| formula | symmetry | functional | remark | result |
|---|---|---|---|---|
| Fe3Co4Ge | P4/mmm | DFT (r2SCAN) | - | largest site-resolved magnetic moment 3.15 Bohr magnetons; saturation magnetisation μ_0M_s 1.99 T; absolute DOS spin polarization at E_F 28 %; energy by which FM order is favored over the best competing order 191 meV per magnetic atom |
| Mg3Co3(AsO4)4 | P21/c | r2SCAN+U | - | largest site-resolved magnetic moment 2.56 Bohr magnetons; saturation magnetisation μ_0M_s 0.00 T; energy by which FM order is favored over the best competing order -6 meV per magnetic atom |
| NaGdCu2P2 | P-3m1, no. 164 | DFT (r2SCAN) | the magnetic order is undecided | largest site-resolved magnetic moment 7.02 Bohr magnetons; saturation magnetisation μ_0M_s 0.76 T; absolute DOS spin polarization at E_F 32 %; energy by which FM order is favored over the best competing order 0.0 meV per magnetic atom |
| Sr4Co3O10 | P21/c, no. 14 | DFT (r2SCAN) | the magnetic order is undecided | largest site-resolved magnetic moment 0.79 Bohr magnetons; saturation magnetisation μ_0M_s 0.17 T; energy by which FM order is favored over the best competing order -1 meV per magnetic atom |
| Sb4(TeO4)(PO4)3 | Cm, no. 8 | vdW-DF-cx | the magnetic order is undecided | largest site-resolved magnetic moment 0.28 Bohr magnetons; saturation magnetisation μ_0M_s 0.03 T; energy by which FM order is favored over the best competing order 0.0 meV per magnetic atom |
| Cd8Zn3TcTe12 | P1, no. 1 | r2SCAN+rVV10 | - | largest site-resolved magnetic moment 3.39 Bohr magnetons; saturation magnetisation μ_0M_s 0.00 T; energy by which FM order is favored over the best competing order -10 meV per magnetic atom |
| CuVP2Se6 | P1, no. 1 | r2SCAN+rVV10 | the magnetic order is undecided | largest site-resolved magnetic moment 1.92 Bohr magnetons; saturation magnetisation μ_0M_s 0.10 T; energy by which FM order is favored over the best competing order 1 meV per magnetic atom |
| VZn6 | R-3 | r2SCAN+rVV10 | - | largest site-resolved magnetic moment 2.23 Bohr magnetons; saturation magnetisation μ_0M_s 0.00 T; absolute DOS spin polarization at E_F 0.00 %; energy by which FM order is favored over the best competing order -6 meV per magnetic atom |